crystal	case	method	remark	initial-state contribution to the defect-induced As 3d binding-energy shift ΔEB, averaged over 2 atoms at a distance of 3.4 Å from the defect center [eV]	initial-state In 3d XPS shift produced by the defect at a single atomic site 3.5 Å from its center [eV]	initial-state Ga 2p XPS shift produced by the defect at a single atomic site 3.6 Å from its center [eV]	initial-state Al 2p XPS shift produced by the defect at a single atomic site 3.8 Å from its center [eV]	initial-state O 1s XPS shift produced by the defect at a single atomic site 3.9 Å from its center [eV]	initial-state In 3d XPS shift produced by the defect at a single atomic site 3.9 Å from its center [eV]
As-terminated In0.5Ga0.5As(001)/Al2O3 heterostructure	regular As-As bond with added H (charge +1; 1.4 Å into the In0.5Ga0.5As from the interface; nearest its centre are H at 0.6 Å, As at 1.9 Å and As at 2.3 Å) in a stack	PBEsol on HSE06 geometries	atoms' shifts narrowly missed their lab check; one small model of the interface; the alloy is an ordered stand-in	0.28	0.19	0.15	0.17	0.27	0.16